Calculated properties

| Formula | System | Method | Net spin moment of the cell [μB] | Largest spin moment on one atom [μB] |
|---|---|---|---|---|
| wurtz-stannite Ag2CdS4Si | antimony incorporated on the silicon sublattice, 1 in 4 | r2SCAN+rVV10 | 1 | 0.242 |